First-principles data

formula, space group, method, shear modulus G [GPa], Young modulus [GPa]
Li5Mn6O12, P1, DFT-r2SCAN, 62, 154
Eu1 In3 Zn1, I4mm, r2SCAN+rVV10, 31, 77
Bi4 S9 Sb2, P2_1/m, r2SCAN+rVV10, 19, 48
Cu1 Ru63, Fmm2, DFT-PBEsol, 209, 522